Calculated properties

W3GeSi5 (space group Fmm2), (010) facet, slab thickness = 20.5 Å by PBEsol => work function 4.42 eV
HfSeS (space group P2/m) by HSE03 (remark: doubtful: it includes the strain energy of another functional's geometry) => energy of mixing from HfS2 and HfSe2 in the P-3m1 structure 2.707 meV/atom